{"compound": "In₂Ga₄P₅As", "space_group": "Cm", "system": "-3.6% uniaxial strain along [100], other dimensions held", "method": "revPBE", "average electron effective mass [mₑ]": 0.28}
{"compound": "zircon-type lanthanum orthovanadate", "system": "+2% biaxial strain in the (100) plane", "method": "DFT (PBEsol)", "average electron effective mass [mₑ]": 1.21}
{"compound": "dimagnesium silicate", "space_group": "P3̄m1", "system": "+1% uniaxial strain along [0001]", "method": "DFT (LDA)", "average electron effective mass [mₑ]": 0.42}
{"compound": "HfSn3S8", "space_group": "R-3m", "method": "mBJ", "average electron effective mass [mₑ]": 0.51}
{"compound": "PtP₂SnSe₆", "space_group": "C2", "system": "-1% uniaxial strain along [001]", "method": "r2SCAN+rVV10", "average electron effective mass [mₑ]": 0.55}
{"compound": "cubic cesium cadmium trichloride", "method": "MS2", "average electron effective mass [mₑ]": 0.26}
{"compound": "rhombohedral perovskite lanthanum gallium oxide", "system": "+0.75% biaxial strain in the (0001) plane", "method": "DFT (PBEsol)", "average electron effective mass [mₑ]": 0.49}
{"compound": "YSc₂InN₄", "space_group": "I4̄m2", "system": "-1.6% uniaxial strain along [110]", "method": "DFT (PBEsol)", "average electron effective mass [mₑ]": 0.27}